Simulation summary

We ran RPBE on Nb at the Σ17 (530)[001] symmetric tilt grain boundary in bcc Mo (one solute atom per 0.87 nm²) (remark: the same calculation in r2SCAN missed its lab check) and found that its ΔE_seg for the most stable segregation site, bulk Mo substitutional reference (negative = attractive) is -0.17 eV.